{"formula": "Pt3Ni", "sg": "Pmmm", "case": "(110) slab, 8.8 Å thick layer", "xc": "WC", "average DOS within approximately ±0.2 eV of the Fermi level [states/eV per atom]": 1.794, "degree of spin polarisation around E_F [%]": -30.47, "maximum site-projected spin moment [μB]": 0.837}